Mn<sub>4</sub>GeS<sub>8</sub> [F-43m, #216], (001) slab, film thickness 9.3 Å by r2SCAN -> density of states within about 0.2 eV of the Fermi level 0.345 states/eV per atom, spin polarisation near the Fermi level 85.22 %, largest spin moment on one atom 3.821 μB
Zr<sub>2</sub>PtGe [P2<sub>1</sub>/m, #11], (010) slab, film thickness 5.9 Å by MS0 -> density of states within about 0.2 eV of the Fermi level 0.830 states/eV per atom
Zr<sub>2</sub>TiNb<sub>2</sub>N<sub>5</sub> [I4mm, #107], (110) slab, film thickness 6.6 Å by HSE12s (remark: doubtful: the cell's symmetry or starting geometry may have kept it from a lower structure) -> density of states within about 0.2 eV of the Fermi level 0.256 states/eV per atom
TiTaMo<sub>3</sub> [Fmm2, #42], (010) slab, film thickness 4.5 Å by r2SCAN -> density of states within about 0.2 eV of the Fermi level 0.990 states/eV per atom
Sc<sub>3</sub>ZnAl<sub>3</sub>Si<sub>2</sub> [P-62m, #189] by HISS -> density of states within about 0.2 eV of the Fermi level 0.346 states/eV per atom
Ru<sub>5</sub>Pt<sub>4</sub> [I4/mmm, #139], (001) slab, film thickness 5.7 Å by r2SCAN+SOC -> density of states within about 0.2 eV of the Fermi level 1.158 states/eV per atom
InSn<sub>2</sub> [I4/mmm, #139], (001) slab, film thickness 14.7 Å by LDA+SOC (remark: doubtful) -> density of states within about 0.2 eV of the Fermi level 0.618 states/eV per atom
Bi2Ir(001) [C2/m], 5.8 Å slab by HSE06 (remark: doubtful: the cells may differ in a second way, such as a distortion that only some of them made, so their differences needn't come from the stated change) -> density of states within about 0.2 eV of the Fermi level 0.511 states/eV per atom